DFT results

| crystal | space group | case | functional | electronic DOS in a window of about ±0.2 eV centered on the Fermi energy [states/eV per atom] |
|---|---|---|---|---|
| Ti5WCo4 | P4/mmm, no. 123 | (110) face, 6.4 Å thick film | HISS | 0.459 |
| VMoRu | P4/nmm, no. 129 | - | rev-vdW-DF2 | 0.753 |
| YNiGe2 | Cmcm, no. 63 | (100) face, 8.1 Å thick film | DFT-HSE06 | 0.396 |
| Ti4AlSnC2 | P-6m2, no. 187 | (11-20) face, 7.7 Å thick film | HSE12s | 0.473 |